Computed values

Ce₂Ru₂Al₂C [C2/m]; PBEsol; average nearest-neighbor distance at the 2-coordinate Ce site 2.685 angstrom